Simulation summary

Crystal  Symmetry  System  Theory  Remark  Result
individual Cu adatom on Rh(111) at +1.5% (tensile) in-plane biaxial strain  -  -  GGA-PBEsol  -  minimum adatom–Rh distance at the TS of the lowest-barrier hop 2.39 Å; Δz from the clean surface's topmost atom, at the saddle point of the hop with the lowest activation energy 1.90 Å; Bader charge at the saddle point for the most favorable hop 0.17 e; magnitude of the adatom's Hirshfeld spin moment at the transition state of the lowest-barrier hop 0.00 μB
tetragonal HfO2:Si (P42/nmc, Si at 6.25% of cations)  -  relaxed lattice parameters and positions (zero stress), one Hf30Si2O64 SQS, no configurational averaging  GGA-PBEsol  not checked against measurements; the tetragonal cell is distorted, and is tetragonal only on average; the cell is held, and may deform if free  mean electronic dielectric constant 5.05
low quartz (silicon(IV) oxide)  -  phosphorus–oxygen complex (P_Si–O_i), ground-state configuration in each charge state  r²SCAN  not checked against measurements  relaxation volume ΔV_rel of the 0 charge state 6.7 Å3
dissociation of adsorbed BHCl2 into adsorbed BHCl and Cl on Mo(110)  -  -  harmonic transition-state theory on r2SCAN+rVV10//rev-vdW-DF2  the same calculation in rev-vdW-DF2 missed its lab check on barriers  log10 of the forward rate constant in s⁻¹ at 200 °C 12.7; log10 of the forward rate constant in s⁻¹ at 300 °C 12.8; log10 of the forward rate constant in s⁻¹ at 400 °C 12.8; log₁₀(k_−1/s⁻¹), reverse step, per site with θ = 1 for each reacting adsorbate, T = 300 °C 2.7; log10 of the probability of reaction per surface impingement from the gas at 300 °C 0.0
O vacancy with 2 added H atoms near the amorphous Al2O3/amorphous InGa3Zn2O8 interface  -  within non-crystalline Al2O3, 0.7 Å from interface no. 1  HSE  one site in one model; this method missed its lab check  A_iso(1H) of the atom with the highest spin population, q = +1 667.5 MHz
clean tungsten (110) surface  -  reaction [C2H5O]* + Hf(MeCp)2Me(OMe) → Me* + [C2H5O]Hf(MeCp)2(OMe) (Hf(MeCp)2Me(OMe) = methoxo(methyl)bis(methylcyclopentadienyl)hafnium) at a full inhibitor layer of ethanol (bound by EtOH → C2H5O* + ½ H2; 6.7 per nm²), less one molecule per cell,, surface cell area 1.48 nm², p = 10 Pa  transition-state theory on r2SCAN+rVV10  not checked against measurements; a higher saddle may lie on the way; an inhibitor lifts off the surface, over an unknown barrier; from a constrained structure, not a true saddle; includes a rearrangement of the surface; the reference layer relaxed to a lower form; the top may be a constrained point on the way into the layer; with estimated vibrations  log10 of the pre-exponential factor for the reaction from the adsorbed state in s⁻¹ at 250 °C 9.7; log10 of the forward rate constant from the adsorbed state (s⁻¹) at 250 °C -15.4
C_O in orthorhombic Hf0.5Zr0.5O2 between TiN(111) electrodes with 5.6 extra O per nm²  -  interface #2, 1.4 Å from the electrode's outermost atomic layer, first shell of 3 Ti and 1 Zr, 6.3×10¹³/cm²  HSE  one site in one model; run without spin  Bader electron transfer from the defect to the electrode -0.57; Bader charge of the C atom -1.95 e
Ru(0001), with a quarter layer of O in hcp hollows (2×2)  -  Si atom (bonded to 4 C) of intact adsorbed SiMe4, coverage 0.99 per nm²  r2SCAN ΔSCF on r2SCAN+rVV10 geometries  not checked against measurements; the hole is probably overscreened in this small cell  core-level Si 2p3/2 binding-energy shift (relative to Si bonded to 4 C in gaseous SiMe4, after adding the adsorbate-free surface's work function) -0.51 eV; final-state (screening) part of the Si 2p3/2 shift (relative to Si bonded to 4 C in gaseous SiMe4, after adding the adsorbate-free surface's work function) -1.52 eV
SiCl4/fluorinated rutile-GeO2(110) (F_t 5.6 nm⁻², F_br 5.6 nm⁻²)  -  molecular adsorption, coverage 0.93 nm⁻²  ωB97M-V//r2SCAN+rVV10  not checked against measurements; depends on the slab's thickness  adsorption energy E_ads (negative = exothermic) -0.41 eV
extra Cu atom in densified amorphous SiO2  -  in the -1 charge state, mean over the most stable site of each cell  r²SCAN  the glass is a bond-switching model  atoms-in-molecules (AIM) charge on Cu 0.18 e; net spin moment 0 μB
O-site Cl dopant in amorphous InGaZnO (In/Ga/Zn = 3/1/1)  -  charge +1, as a chloride ion, with Cl bonded to Zn at 2.40 Å, In at 2.55 Å, Zn at 2.56 Å, In at 2.60 Å  r²SCAN  a learned potential made the glass  highest harmonic wavenumber of the defect with the host atoms frozen 298 1/cm; AIM charge q(Cl) of that atom -0.65 e
fluorinated monoclinic HfO2(-111), with 18.3 F per nm²  -  ligand transfer F* + Si(CH3)4 → CH3* + SiF(CH3)3, which hands CH3 to a top Hf atom (originally bonded to 5 F and 3 O), 1.31 nm² cell  RPBE//r2SCAN+rVV10  not checked against measurements; the starting site has a lower form; the surface is metastable, as it has a lower form  adsorption energy of the unreacted molecule (negative = exothermic) 0.31 eV; reaction energy from the separated reactants to the separated products, in the surface's lowest form found 0.87 eV
gaseous MoCpBr  -  name: bromo(cyclopentadienyl)molybdenum  CCSD(T)//ωB97X-D3(BJ)  not checked against measurements  vertical ionization potential 6.77 eV; adiabatic ionisation energy 6.58 eV; EA_v 1.03 eV; adiabatic electron affinity Eea 1.09 eV; vertical photodetachment energy of the anion 1.07 eV
an isolated pair of neutral Cr and Se atoms  -  lowest electronic state found, relative to the separate atoms  scalar-relativistic r2SCAN  not checked against measurements  pair interaction energy at an interatomic distance of 1.2 Å 43.63 eV; pair interaction energy at an interatomic distance of 1.3 Å 27.60 eV; pair interaction energy at an interatomic distance of 1.4 Å 16.72 eV; pair interaction energy at an interatomic distance of 1.5 Å 9.468 eV; pair interaction energy at an interatomic distance of 1.6 Å 4.658 eV; pair interaction energy at an interatomic distance of 1.8 Å -0.500 eV
isolated neutral O–Y atom pair  -  unrestricted formalism, lowest electronic state obtained  scalar-relativistic r2SCAN  -  S² expectation value at an internuclear distance of 0.45 Å 3.76; S² expectation value at an internuclear distance of 0.5 Å 3.76; S² expectation value at an internuclear distance of 0.6 Å 3.76; S² expectation value at an internuclear distance of 0.7 Å 0.77; S² expectation value at an internuclear distance of 0.8 Å 0.76; S² expectation value at an internuclear distance of 0.9 Å 0.75
TaH2  Fm-3m  -  RPBE//rev-vdW-DF2  not checked against measurements  harmonic ΔG of formation from Ta(s) + H2(g) at 200 °C and 1 bar H2 0.246 eV atom⁻¹; harmonic ΔG of formation from Ta(s) + H2(g) at 300 °C and 1 bar H2 0.293 eV atom⁻¹; harmonic ΔG of formation from Ta(s) + H2(g) at 400 °C and 1 bar H2 0.341 eV atom⁻¹
HfN  Fm-3m  dissolved Au, rich limits set by the pure elements or spontaneous vacancies, ignoring other compounds  PBEsol on r2SCAN geometries  not checked against measurements  equilibrium Ea for interstitial diffusion from the ground-state site, Hf-rich 8.62 eV; equilibrium Ea for interstitial diffusion from the ground-state site, N-rich 9.18 eV
cubic RuAl (ruthenium monoaluminide)  Pm-3m  P bound to the Ru vacancy, P coordination: 7 Ru + 4 Al, one Al atom shifted from Al site to Ru site  r²SCAN  -  d_min(P-Ru) 2.32 Å; d_min(P-Al) 2.80 Å; d(P–V_Al) with the vacancy at the nearest ideal Al site 0.24 Å
SiHI2 on Si-terminated CoSi2(111) with 16.1 preadsorbed Si atoms per nm²  -  1.12 nm² surface supercell  rev-vdW-DF2  -  net atoms-in-molecules (AIM) charge of the adsorbate -0.06 e; ΔΦ (after minus before adsorption) -0.14 eV; largest harmonic frequency of the adsorbed species 2134 1/cm
gas-phase dissociative ionization e⁻ + TiF4(SMe2) → TiF4⁺ + Me2S + 2 e⁻  -  -  B2GP-PLYP-D3(BJ)//ωB97X-D3(BJ)  not checked against measurements  thermodynamic threshold energy at 0 K 15.00 eV
gaseous RhF  -  name: rhodium monofluoride  ωB97M-V//ωB97X-D3(BJ)  a ground state's spin is unsure  energy change of the anion on relaxation from the neutral geometry -0.09 eV
dissociation of adsorbed CH3CH(CH3)OH into adsorbed CH3CH(CH3)O and H on Cu(111)  -  -  rev-vdW-DF2  -  O-H bond length in the transition state (breaking bond) 1.40 Å; TS imaginary mode frequency with a frozen slab (absolute value) 1246 1/cm; net QTAIM charge on the adsorbate in the transition state -0.39 e; ΔE_ZPE‡ for the forward reaction -0.21 eV
CO/fluorinated α-Al2O3(0001) (15.3 bridging F nm⁻²)  -  molecular adsorption, coverage 0.73 nm⁻²  RPA@PBEsol//r2SCAN+rVV10  not checked against measurements  adsorption energy E_ads (negative = exothermic) -0.06 eV
a single Cu adatom on TiN(111), with a full layer of NH in the places of the next N  -  unreacted with the surface  RPBE  the same calculation in r2SCAN+rVV10 missed its lab check; an idealized termination  energy gain on adsorption of an isolated atom, E(slab) + E(free atom) − E(adatom/slab) 1.03 eV
gaseous tris(dimethylamido)aluminium dimer ([Al(NMe2)3]2)  -  C atom (bonded to 3 H and N; C-N 1.48 Å; one of 4 alike), isolated, in vacuum  HSE06 ΔSCF on r2SCAN+rVV10 geometries  its lab check passed, but lacked some of these elements  vacuum-referenced C 1s core-level binding energy calibrated against one experimental peak 291.22 eV; C 1s binding energy shift relative to C bonded to 4 H in gas-phase CH4 0.38 eV
gas-phase dissociation Ga(acac)⁺ → Ga⁺ + acac  -  acac: acetylacetonato  ωB97M-V//ωB97X-D3(BJ)  not checked against measurements  ΔE_diss(0 K) 2.21 eV
gaseous GeOF2⁻  -  doublet, anion of: difluorooxogermanium  ωB97X-D3(BJ)  -  distance between the germanium and oxygen atoms 1.684 Å; center-to-ligand Ge-F separation 1.805 Å; θ(F–Ge–F) 96 degrees; F–Ge–O angle 114 degrees
a Si dangling bond (backed by two Si and one Ge) near the interface of nitrided SiO2 on Si0.75Ge0.25(110) strained to Si  -  0.6 Å into the Si0.75Ge0.25 from interface 1, total charge 0, reaction: Si• + H2 → Si-H + H  r2SCAN+rVV10 + transition-state theory with a kT/h prefactor  one path at one site in one model; the released atom ends up bonded, not free; the same calculation in HSE06 missed its lab check  common logarithm of the forward rate coefficient in s⁻¹, with zero-point correction, at 125 °C 2.6; common logarithm of the forward rate coefficient in s⁻¹, with zero-point correction, at 400 °C 7.0; zero-point-corrected log10 of the reverse reaction rate in s⁻¹ at 125 °C 6.6; zero-point-corrected log10 of the reverse reaction rate in s⁻¹ at 400 °C 9.4
amorphous InGaZnO4 generated with a cooling rate of 270 K/ps  -  O atom (bonded to 3 In; 2.77 Å from the defect) at an O vacancy holding one H (charge +1; as H on metal; the missing O was bonded to 2 In, 1 Ga and 1 Zn; nearest metals Ga at 1.8 Å, In at 2.2 Å, In at 2.3 Å, Zn at 2.4 Å and In at 3.6 Å)  r²SCAN  not checked against measurements; a learned potential made the glass; without the cell's charged background, about 0.2 eV higher per unit of positive charge; with the core hole its sign may differ  O 1s BE shift (initial state only) vs. mean O BE of the defect-free film -0.09 eV; initial-state chemical shift of the O 1s XPS binding energy from the same atom's defect-free value 0.31 eV
gas-phase dissociative ionization e⁻ + Se(SiMe3)Cl → SeCl + SiMe3⁺ + 2 e⁻  -  -  PBE0-D3(BJ)//ωB97X-D3(BJ)  not checked against measurements  thermodynamic threshold energy at 0 K 9.54 eV
the gas-phase dissociation AlMe2(SH)⁻ → AlMe2⁻ + SH  -  -  ωB97M-V//ωB97X-D3(BJ)  not checked against measurements  ΔE_diss(0 K) 3.42 eV
atomic F adsorbed on AlN(0001), with NH2 on three in four of the top Al atoms and NH3 on the rest  -  coverage of 1.00 nm⁻²  RPBE-D3//r2SCAN+rVV10  not checked against measurements; the slab has an unscreened polarization field  adsorption energy E_ads (negative = exothermic) -2.36 eV; energy of adsorption from half an isolated F2 molecule -1.38 eV